Computed values

## cubic BAs in F-43m
r2SCAN results
phonon ω_max (216-site supercell, no LO/TO splitting): 732 cm⁻¹

## rhombohedral LaAlO3
r2SCAN results
phonon ω_max (160-site supercell, no LO/TO splitting): 767 cm⁻¹

## zinc-blende Si0.5Ge0.5 in F-43m, alloy with an ordered atomic arrangement
r2SCAN results
top of the phonon bands (216-site supercell): 416 cm-1

## alpha-quartz SiO2 in P3_221
r2SCAN results
phonon ω_max (144-site supercell, no LO/TO splitting): 1226 cm⁻¹

## Se1 Zn1
r2SCAN results
phonon ω_max (216-site supercell, no LO/TO splitting): 248 cm⁻¹

## zircon (ZrSiO4)
r2SCAN results
phonon ω_max (180-site supercell, no LO/TO splitting): 1104 cm⁻¹

## HfO2 in Pca21
r2SCAN results
phonon ω_max (144-site supercell, no LO/TO splitting): 786 cm⁻¹